Computed values

SevenNet-0 (machine-learned potential) predicts that MgRuIn2 (Cmcm, #63) has a bulk modulus of 68 GPa.
PET-OMAD-S (machine-learned potential) predicts that PtPd3Bi8 (R-3) has a bulk modulus of 80 GPa.
PBEsol predicts that Rh2AgSn2 (P4/mbm, #127) has a bulk modulus of 156 GPa.
SevenNet-0 (machine-learned potential) gives Sr2Cu3Ga4Ge (P-4m2) a bulk modulus of 57 GPa.
SevenNet-0 (machine-learned potential) predicts that V2Ir3Al (P4/mmm) has a bulk modulus of 236 GPa.
PBEsol gives YScInN3 (P4/nmm, #129) a bulk modulus of 180 GPa.
PBEsol gives LiLuTe2 (R-3m, #166) a bulk modulus of 37 GPa.
PET-MAD-S 1.6 (machine-learned potential) gives In4GaAlSb6 (P3m1, #156) a bulk modulus of 45 GPa.